Within the study of doping limits (r2SCAN+rVV10, against HSE06's band edges), InSe (indium(II) selenide) (Pnnm) is found to have a p-type doping limit relative to the valence band maximum of -0.15 eV and an n-type Fermi-level pinning position below the conduction band edge of -0.53 eV.